First-principles data

PBEsol gives Ca4Si6BC in R3 (remark: doubtful: it includes the strain energy of another functional's geometry) a mixing energy relative to Ca2Si3C and Ca2Si3B in the R32 structure of -13.52 meV per atom.